- amorphous InGaZnO4, Ga atom (bonded to 4 O; 3.32 Å from the defect) at interstitial H (charge -1; as a hydroxyl; nearest metals Ga at 2.4 Å, Ga at 2.4 Å, Zn at 2.6 Å, Zn at 3.1 Å and Zn at 3.1 Å): r2SCAN (remark: such values missed their lab check; a learned potential made the glass; metals trap two of the electrons, and in HSE06 such forms are almost never as stable as charge +1; includes a lasting rearrangement of the glass) ⁷¹Ga quadrupole coupling constant (C_Q) 14.4 MHz, electric-field-gradient (EFG) asymmetry η 0.03
- low quartz (silicon(IV) oxide), carbon–potassium defect pair (C$_{\mathrm{Si}}$–K$_{\mathrm{i}}$), charge +1, C1 symmetry, local vibrational mode: the highest of 4: r2SCAN (remark: may depend on the cell's size and k-points; may lie within the host's longitudinal optical band) fractional contribution of the defect's carbon atom to the kinetic energy of the mode 0.32, mode kinetic energy fraction on O at 1.36 Å from the defect C atom (higher value of 2 such neighbors) 0.08, proportion of the vibrational mode's kinetic energy carried by an O neighbour 1.36 Å away from the C of the defect (lesser share of 2 such neighbours) 0.07, kinetic energy fraction of the mode localized on an O atom near the defect 0.06, angle between the c axis and the displacement of the defect C atom 31 degrees
- Rh2As (Fm-3m), r2SCAN structure: r2SCAN average Fermi velocity 8.39 ×10⁵ m/s
- gas-phase electron-impact dissociative ionization ZrCl$_3$(O$_2$CH) + e⁻ → Cl⁺ + ZrCl$_2$(O$_2$CH) + 2e⁻: B2GP-PLYP-D3(BJ)//ωB97X-D3(BJ) (remark: not checked against measurements) thermodynamic energy threshold E$_{thr}$ at 0 K 17.64 eV
- amorphous multicomponent oxide with In, Ga and Zn cations in a mole ratio of 1:3:2, In atom (bonded to 6 O; 2.70 Å from the defect) at an O vacancy holding two H (charge +2; as one H on metal and a hydroxyl; the missing O was bonded to 2 Ga and 1 Zn; nearest metals Ga at 1.7 Å, Zn at 1.9 Å, Ga at 2.5 Å, Ga at 3.1 Å and In at 3.5 Å): LAK on r2SCAN geometries (remark: such values missed their lab check, which had only other elements; a learned potential made the glass) ¹¹⁵In C_Q 269 MHz
- O vacancy with added H and F near the a-HfO$_2$/a-In$_2$O$_3$ interface, a-In$_2$O$_3$ side of interface 1, d = 0.6 Å: TASK (remark: one site in one model; shallow levels aren't counted; its depth differs with its charge) only stable charge state within the gap of amorphous In$_2$O$_3$ 2 e
- dissociation of HfCl$_3$* into HfCl$_2$* and Cl* on the Si-terminated HfSi(210) surface (lattice parameters b < c < a): rev-vdW-DF2 (remark: this method puts whole depositions too far uphill) ΔE of reaction with adsorbates at infinite separation 0.56 eV
- the reaction Al(Me-amd)(C2H5)* → Al(C2H5)* + Me-amd* on Al-terminated θ-CuAl2(001), Me-amd: N,N'-dimethylacetamidinate: harmonic transition-state theory on optB88-vdW//rev-vdW-DF2 (remark: the same calculation in rev-vdW-DF2 missed its lab check on barriers; the saddle has no imaginary mode on a rigid slab; DFT didn't follow the whole path) log₁₀ of the forward rate constant k$_f$ (s⁻¹) at 200 °C 4.1, log₁₀ of the forward rate constant k$_f$ (s⁻¹) at 300 °C 5.7, log₁₀ of the forward rate constant k$_f$ (s⁻¹) at 400 °C 6.8, log10 of the backward rate constant in site⁻¹ s⁻¹ at 300 °C and unit coverages 6.8
- H$_2$ adsorbed on the Ru(0001) surface precovered with 3.9 × 10^14 C$_2$H$_5$/cm², lateral cell area: 1.02 nm²: rev-vdW-DF2 (remark: this method missed its lab check on clean surfaces; an adsorbed state may be short-lived; it may split as it lands) adsorption energy relative to that on the clean surface (positive = destabilized) 0.06 eV
- (111) surface of iridium with 25% of its fcc hollows occupied by oxygen in a 2×2 superstructure, C atom (bonded to O, and to Ir of the surface) of intact adsorbed Mo(CO)6, adsorbate coverage of 0.98 per nm²: PBEsol ΔSCF on r2SCAN+rVV10 geometries (remark: not checked against measurements; partly dissociated, with a bond stretched by over 18%; at best metastable, as a reacted form is lower; a bond of the surface opens) C 1s core-level shift (work function of the adsorbate-free surface added) with respect to C bound to O and Mo in gaseous molybdenum hexacarbonyl -1.51 eV
- O-terminated TiN(111) (1 ML of O on the sites of the next N layer, with H on one third of the O atoms), surface Ti atom (bonded to 3 O, and to O and C of the adsorbate; 0.7 Å above the adsorbate-free surface's top heavy atom) beside intact adsorbed hexafluoroacetylacetone (enol), adsorbate coverage of 1.08 per nm²: RPBE ΔSCF on r2SCAN+rVV10 geometries (remark: its lab check passed, but had no case like this; an idealized termination; a bond of the surface opens) ΔE$_B$(Ti 2p3/2) relative to the substrate line 0.70 eV
- thermal atomic layer deposition of MoSi$_2$ from MoCl$_5$ followed by SiH$_3$N(CH$_3$)$_2$ on the Si-terminated (112) surface of tetragonal MoSi$_2$, doses: 10 Pa for 2 s then 100 Pa for 10 s, with 5 s purges: a mean-field microkinetic model on RPBE//rev-vdW-DF2 (worse than guessing on published processes) (remark: this model missed its lab check; some by-products' volatility is assumed; saturation is unsure, as dense layers rebuild the surface; etching; that may be false, as this functional puts deposition too far uphill; the amount may depend on the film's assumed reach) net growth per cycle (GPC) of Mo at 200 °C -4.6 atoms/nm², net growth per cycle (GPC) of Si at 200 °C -9.1 atoms/nm², net growth per cycle (GPC) of Mo at 300 °C -5.0 atoms/nm², net growth per cycle (GPC) of Si at 300 °C -10 atoms/nm², net growth per cycle (GPC) of Mo at 400 °C -5.0 atoms/nm², net growth per cycle (GPC) of Si at 400 °C -10 atoms/nm²
- titanium trialuminide (I4/mmm, #139), vacancy-assisted copper migration, Al sublattice, paired with V_Al, rich limits at the elemental references or the onset of spontaneous vacancy formation, other compounds not considered: optB86b-vdW on r2SCAN geometries (remark: the same calculation in r2SCAN missed its lab check; diffusion in real samples may be far faster) E$_a$ for diffusion, equilibrium c$_v$, Ti-rich 2.91 eV, E$_a$ for diffusion, equilibrium c$_v$, Al-rich 3.45 eV
- one adsorbed Re atom on an W(211) substrate: PBEsol (remark: the same calculation in r2SCAN+rVV10 missed its lab check on metal adatoms) E$_{ad}$, free-atom reference (negative for exothermic adsorption) -7.963 eV
- S in place of an interfacial Ru atom in the RuAl(110)/Ti(0001) coincidence cell, most stable site, 1 solute atom per 1.26 nm² of interface area, commensurate at 10:18 surface cells, rotation 5.3°, ε(Ti) = -2.2% and -4.2%: r2SCAN (remark: an idealized interface, with no sites tried inside the Ti) nearest Ti neighbor distance of the S solute 2.32 Å, nearest Ru neighbor distance of the S solute 2.33 Å, nearest Al neighbor distance of the S solute 2.44 Å, Hirshfeld magnetic moment of the sulfur solute 0.00 μB, S solute Voronoi volume 14.4 Å^3
- freestanding (-111)-oriented monoclinic HfO$_2$ (P21/c) thin film with a thickness of 6 cation layers, no surface passivation, Lu incorporated on Hf sites of the second cation layer from the top, 2 per 44 Å² cell along with 1 oxygen vacancy: r2SCAN+rVV10 (remark: not checked against measurements; the k-mesh can miss a band edge; 4f levels left out) ionisation energy at the face closer to the dopants 6.34 eV, E$_{vac}$ − E$_{VBM}$ at the far surface 6.50 eV, electron affinity (EA) at the face closest to the dopants 2.39 eV, χ (surface far from the dopants) 2.56 eV, theoretical energy band gap (counting any surface states) 3.95 eV
- rutile-structured TiO$_2$ with Be-for-Ti and F-for-O substitutions (1 and 2, respectively, per 8-f.u. supercell), lowest-energy configuration found, relaxed to zero stress, space group Cm, parent rutile axes with a ≤ b: PBEsol on r2SCAN+rVV10 geometries (remark: this method missed its lab check) ion-clamped dielectric constant in the a direction 6.02, ε$_∞$ (E ∥ b) 5.93, ε$_∞$ (E ∥ c) 7.24
- oxygen vacancy near the a-Al$_2$O$_3$/a-InGaZnO$_4$ interface, z = 3.9 Å into a-InGaZnO$_4$ (z = 0 at interface 2), bonding neighbors: 3 Ga, 1 Zn: HISS (remark: one site in one model; shallow levels aren't counted; a lower structure may be missing) only stable charge state within the gap of amorphous InGaZnO$_4$ 2 e
- single V atom on freestanding 1T-SnS$_2$ monolayer with two S vacancies at nearest sites on opposite faces, in its adsorbed configuration: r2SCAN+rVV10 V Bader charge 1.31 e, μ_V (Hirshfeld) 1.94 μB, total magnetic moment 1 μB, nearest-neighbour V–S distance 2.29 Å, nearest-neighbour V–Sn distance 2.90 Å
- free pair of neutral beryllium and strontium atoms, collision treated classically, repulsive wall only, lowest state found, as a function of relative translational energy: scalar-relativistic PBE0 (remark: not checked against measurements) elastic momentum-transfer cross section Q$_m$ at 100 eV 2.42 Å², elastic momentum-transfer cross section Q$_m$ at 300 eV 1.22 Å², elastic momentum-transfer cross section Q$_m$ at 1000 eV 0.516 Å², elastic momentum-transfer cross section Q$_m$ at 3000 eV 0.199 Å²
- free pair of neutral magnesium and molybdenum atoms, lowest state found, E(AB) − E(A) − E(B): scalar-relativistic CCSD(T) (remark: not checked against measurements) interaction energy at a separation of 2.4 Å 0.208 eV, interaction energy at a separation of 2.6 Å -0.181 eV, interaction energy at a separation of 2.8 Å -0.328 eV
- H-capped Si$_{0.5}$Ge$_{0.5}$(100)-(2×1) (one H per dimer atom) after uptake of 4.9 HCl per nm², A = 1.23 nm² per surface cell: r2SCAN+rVV10 (remark: a rebuilt layer, which a real surface needn't reach; from a provisional projection; one random arrangement of the alloy) ICOHP before modification, averaged over the intact back bonds to the Ge and Si neighbors of surface Si that goes on to bind 1 added H -5.40 eV, mean ICOHP of the retained back-bonds between surface Si bound to 1 newly introduced H and its Ge and Si neighbours, following modification -5.56 eV
- O$_2$CH⁻ formation via the gas-phase ion-pair process Pt(O$_2$CH) + e → O$_2$CH⁻ + Pt⁺ + e: PBE0-D3(BJ)//ωB97X-D3(BJ) (remark: not checked against measurements; includes a large, rough spin-orbit shift) thermodynamic energy threshold E$_{thr}$ at 0 K 8.57 eV
- ZB indium monophosphide, interstitial oxygen (O$_{\mathrm{i}}$), most stable geometry for each charge state: DD-r2SCAN relaxation volume in charge state 0 13.7 Å^3, min. slope of formation energy vs. (001) biaxial tensile strain across orientational variants of the defect, charge 0 -71 meV/%, (dE_f/dε_∥)_max over orientations, (001) biaxial strain, tension positive, q = 0 -47 meV/%, strain derivative of the defect formation energy for uniaxial stress along [110] (tensile strain positive), charge state 0, minimum over defect orientations -71 meV/%, strain sensitivity of the defect formation energy under [110] uniaxial tensile stress, signed maximum over orientations (q = 0) 4 meV/%